DFT results

r2SCAN+U run on GaCrVO4Br in C2/m finished: maximum on-site magnetic moment = 2.48 Bohr magnetons, magnetization = 0.00 T, ferromagnetic stabilization energy relative to the lowest competing magnetic order = -1 meV per magnetic atom